Calculated properties

According to r²SCAN with HSE06 band edges, C on N's site in Mg3BN3 (P4/mmm) (site 2g at 0 0 0.33, in the growth that favours it most) (remark: further charges may be stable) has an energy of defect formation with the Fermi level at the gap centre of 0.54 eV. According to r²SCAN with HSE06 band edges, F_{N} in Ba2BN2F (Pnma, No. 62) (4c site (0.31, 0.25, 0.74), most favorable growth conditions for this defect) has an energy of defect formation with the Fermi level at the gap centre of 1.55 eV.